First-principles data

| compound | symmetry | case | method | remark | result | measured |
|---|---|---|---|---|---|---|
| Ti9N | C2/m | - | r2SCAN | - | mean atomic volume 16.0 Å3/atom | - |
| ZrNiP | I41md | - | r2SCAN+rVV10 | - | ΔHf -1.26 eV per atom | - |
| tetragonal Fe2B | I4/mcm | double counting: fixed, bands: r2scan, kelvin: 600 | r2SCAN+DMFT at 600 K with a fixed double counting, paramagnetic | - | computed paramagnetic-phase band gap from dynamical mean-field theory 0.0 eV; largest screened local moment along one axis from paramagnetic DMFT 0.93 μ_B; highest DMFT-calculated instantaneous local moment along the quantization axis 1.96 μ_B | Fe2B (I4/mcm): band gap = 0 eV (a metal, no gap) |
| Ti2MnIn(110) surface | Fm-3m | - | r2SCAN | - | E_vac − EF 4.46 eV | - |
| BaNiTe3 | Pm-3m | - | r2SCAN | - | mass per unit volume 6.60 g/cc; energy relative to the most stable decomposition products 264 meV/atom; cohesive energy 3.42 eV per atom; total DOS at the Fermi energy 0.67 per eV per atom | - |
| Sr2Al2SiO7 | P-42_1m | - | r2SCAN | - | bulk modulus B 109 GPa | - |
| ScSb3S6 | Pnma | - | r2SCAN+rVV10 | - | computed direct band gap 1.36 eV | - |
| FeTe2(201) surface | Pnma | spin-unpolarized | r2SCAN+rVV10 | - | E_vac − EF 4.74 eV | - |
| V4MnFe2 | P4/mmm | - | r2SCAN | - | mean atomic volume 12.8 Å3/atom | - |
| K2Na2Tc2O3(PO4)2 | R32 | - | HSE06 | - | computed energy band gap 2.99 eV | - |
| LiLu(NO3)4 | P1 | start: r²SCAN | derived from DFT (r2SCAN) | - | band gap of the r2SCAN starting point for G0W0 3.83 eV | - |
| ZrVGe2 | P4/nmm | - | r2SCAN | the magnetic order is undecided | highest magnetic moment on any atom 0.66 μ_B; μ0M 0.00 T; absolute DOS spin polarization at EF 0.00 %; energy advantage of parallel spin alignment over the best alternative arrangement -4 meV per magnetic atom | - |
| AuAlWO6 | P2_1/c | - | r2SCAN | - | total magnetic moment per atom 0.00 μB per atom | - |
| Cs5GeO3(NH)(NH2) | P1 | - | r2SCAN | - | G 6 GPa; elastic modulus 15 GPa | - |
| FeVO4 | Pc | - | r2SCAN+U | - | computed energy band gap 1.46 eV | FeVO4 (P-1): optical gap = 2.1 eV |
| L21 Pd2MnAl | - | - | r2SCAN | the magnetic order is undecided | highest magnetic moment on any atom 4.07 μ_B; μ0M 0.88 T; absolute DOS spin polarization at EF 19 %; energy advantage of parallel spin alignment over the best alternative arrangement 0.0 meV per magnetic atom | Pd2MnAl (phase not stated): ordered moment = 4.4 μB (for Mn, disordered, neutron diffraction) |